Compound & Space group & System & Theory & Remark & Result \\
\hline
LiGe$_{2}$O$_{3}$(OH)$_{3}$ & Cm, #8 & - & DFT-r2SCAN & - & magnetic moment per atom 0.00 μB/atom \\
Cs$_{2}$Au$_{2}$Cl$_{5}$ & I-42m, #121 & - & rev-vdW-DF2 & - & theoretical density 5.13 g/cm3; E$_{compound}$ − E$_{competing}$ phases 55 meV/atom; N(E$_{F}$) 0.12 per eV per atom \\
olivine-type Ca$_{2}$GeS$_{4}$ & - & - & r²SCAN+rVV10 with independent particles and HSE06's gap, at 589 nm & - & optical birefringence at λ = 589 nm (provided ħω is below the direct bandgap) 0.068; refractive index at 589 nm (for photon energies below the direct gap) 2.18 \\
CaPtSi & P2$_{1}$/c, #14 & - & r²SCAN, from the optical spectrum & - & Drude plasma frequency 2.68 eV \\
Cs$_{3}$Sn$_{2}$Br$_{9}$ & P6$_{3}$mc, #186 & - & r²SCAN+rVV10 with independent particles and HSE06's gap, where absorption reaches 1 per μm & by direct transitions alone, 0.51 eV above the indirect gap & photon energy at α = 1 × 10⁴ cm⁻¹ 1.48 eV \\
MgCd(SCN)$_{4}$ & P2$_{1}$, #4 & - & DFT-r2SCAN & - & cell volume per atom 29.1 A^3/atom \\
CaBe$_{2}$P$_{2}$ & P-3m1, #164 & temperature: 300, carriers: holes, doping: 19 & DFT-r2SCAN & - & μ$_{h}$ (AMSET, 300 K, second-best axis) 250 cm²/(V s); Fröhlich scattering fraction for holes in the impurity-free crystal at 300 K 92 %; Fröhlich scattering rate for holes in the pristine material at 300 K 22.3 per ps; hole mobility at p = 10¹⁹ cm⁻³ and 300 K (AMSET) 151 cm²/(V s); electrical conductivity σ computed with AMSET for 10¹⁹ cm⁻³ hole doping at 300 K 241 S/cm; deformation potential E$_{def}$ of the valence band 2.9 eV \\
HfNb$_{3}$GaC$_{3}$ & P3m1, #156 & - & DFT-r2SCAN & - & minimum plasma frequency over all directions 0.63 eV; largest principal plasma frequency 1.04 eV; rms group velocity of electrons at the Fermi energy 2.74 10⁵ m/s; resistivity–MFP product 167.1 10⁻¹⁶ Ω m²; ρλ along the best axis 135.7 10⁻¹⁶ Ω m²; ρλ figure of merit along the least favorable axis 311.4 10⁻¹⁶ Ω m² \\
Li$_{2}$AuSn & F-43m, #216 & - & anisotropic Eliashberg theory in PBEsol & - & superconducting transition temperature from anisotropic Eliashberg theory 0.2 K \\
CaRhGe2 & Cmcm & - & anisotropic Eliashberg theory in PBEsol & - & superconducting transition temperature from anisotropic Eliashberg theory 4.0 K \\
Ca$_{2}$MgTl$_{3}$ & P4/mmm, #123 & - & DFT-PBEsol & - & magnetic moment per atom 0.00 μB/atom \\
calcite-type GaBO3 & R-3c & temperature: 300 & PET-MAD, anharmonic (SCPH), static frequency at 300 K, on a structure that the potential relaxed and DFT didn't & - & lowest static optical phonon frequency at Γ (SCPH, ML potential, 300 K) 213 1/cm \\
Cs$_{2}$AgPdCl$_{5}$ & P4/mmm, #123 & - & DFT-HSE06 & - & cell volume per atom 31.4 A^3/atom \\
TaS3 & P-1 & - & r²SCAN+rVV10 & - & formation energy -0.89 eV atom⁻¹ \\
Mg$_{3}$Al$_{2}$Si$_{6}$O$_{18}$ & Cccm, #66 & - & DFT-r2SCAN & without LO-TO splitting & highest Γ-point phonon frequency 1187 1/cm \\
Ga$_{4}$P$_{4}$Se$_{3}$S$_{13}$ & P1, #1 & - & evGW0 from r²SCAN & - & lowest direct quasiparticle bandgap at the evGW₀ level 3.93 eV \\